| formula | system | functional | calculated absorption onset offset E_onset − Eg [eV] | calculated Kane parameter Ep for the transition across the lowest direct bandgap [eV] | optical constant n at 589 nm | birefringence Δn at 589 nm |
|---|---|---|---|---|---|---|
| monoclinic V2O3 | gap: own, wavelength: 589, thickness: 500 | r2SCAN+U | 0.10 | 0.14 | 2.45 | 0.507 |